DFT results

| compound | space group | theory | result |
|---|---|---|---|
| rubidium yttrium bromide (Rb3YBr6) | P2_1/c | r²SCAN+rVV10 | formation energy -2.08 eV/atom |
| Gd-Bi compound Gd2Bi | P6_3/mmc | DFT-PBE | mean atomic volume 29.9 Å^3/atom |
| tantalum vanadium cobalt boride (TaVCoB5) | R-3m | DFT-r2SCAN | theoretical band-gap energy 0.00 eV |
| NaLiSiF6 | P-31c | DFT-PBE | net magnetic moment μ 0.00 μB per atom |
| Ba-Sr-Ga-Al compound Ba2SrGa2Al2 | Immm | DFT-r2SCAN | net magnetic moment μ 0.00 μB per atom |
| potassium indium sulfide (KInS2) | I-42d | r²SCAN+rVV10 | theoretical band-gap energy 2.37 eV |
| AgFe3Se5 | P1 | DFT-HSE06 | theoretical band-gap energy 1.56 eV |
| lanthanum copper niobium oxide (LaCuNb2O7) | P4/mmm | DFT-r2SCAN | net magnetic moment μ 0.00 μB per atom |
| Gd6SiS7 | R3 | DFT-r2SCAN | mean atomic volume 21.6 Å^3/atom |
| Cs2BaXeO6 | Fm-3m | DFT-r2SCAN | mean atomic volume 18.3 Å^3/atom |
| thallium technetium oxide (Tl3TcO5) | P6_3mc | DFT-r2SCAN | volumetric mass density 7.14 g/cm3; energy relative to competing phases 54 meV/atom; atomization energy per atom 4.11 eV/atom |
| lutetium cobalt technetium oxide (Lu2CoTcO6) | P2_1/m | DFT-r2SCAN | volumetric mass density 8.95 g/cm3; energy relative to competing phases 41 meV/atom; atomization energy per atom 6.32 eV/atom |
| yttrium rhodium boride (Y2Rh6B) | Fm-3m | DFT-PBE | net magnetic moment μ 0.00 μB per atom |
| lead zirconium oxide (PbZrO4) | P-42_1m | DFT-r2SCAN | mean atomic volume 12.4 Å^3/atom |
| lithium manganese oxide (Li4Mn5O10) | C2/m | r²SCAN+U | net magnetic moment μ 0.00 μB per atom |
| ordered LiCd0.5Zn0.5P | P3m1 | r²SCAN+rVV10 | theoretical band-gap energy 1.22 eV |
| zinc nickel manganese fluoride (ZnNi4Mn7F24) | P312 | r²SCAN+U | maximum on-site magnetic moment 4.26 μ_B; saturation magnetisation μ_0M_s 0.73 T; energy gain of the FM state over the most stable alternative spin configuration -30 meV per magnetic atom |
| Nb3TeI4Br3 | P3m1 | DFT-HSE06 | theoretical band-gap energy 1.46 eV |
| LiYSiO4 | Pnma | DFT-r2SCAN | net magnetic moment μ 0.00 μB per atom |
| SrHgCdF6 | P-6 | r²SCAN+rVV10 | formation energy -2.81 eV/atom |
| RbKNaTe3 | Amm2 | r²SCAN+rVV10 | net magnetic moment μ 0.00 μB per atom |
| SrIr2PtIn4 | P4/mmm | DFT-r2SCAN | net magnetic moment μ 0.00 μB per atom |
| tungsten rhenium boride (WReB) | Fddd | DFT-r2SCAN | mean atomic volume 11.8 Å^3/atom |
| lanthanum molybdenum oxide (La2MoO6) | I4_1/acd | DD-r²SCANH with spin-orbit coupling | excess of the smallest direct bandgap over the fundamental bandgap at the DD-r2SCANH level 0.13 eV |